bare buckled-dimer Ge(100)-p(2×2) + F (15.6 nm⁻²), recoil ejection of F from the surface, T = 0 K, cell area A = 1.28 nm², E$_{recoil}$ = 6.694 eV, outward and ⊥ surface, outermost F bound to 1 surface Ge, single trajectory by r2SCAN molecular dynamics -> magnetization integrated over the atomic spheres of the F at 6.74 fs 0.00 μ_B, magnetization integrated over the atomic spheres of the F at 14.52 fs 0.00 μ_B, magnetization integrated over the atomic spheres of the F at 23.94 fs 0.38 μ_B, magnetization integrated over the atomic spheres of the F at 35.11 fs 0.55 μ_B, magnetization integrated over the atomic spheres of the F at 47.77 fs 0.62 μ_B, magnetization integrated over the atomic spheres of the F at 63.93 fs 0.64 μ_B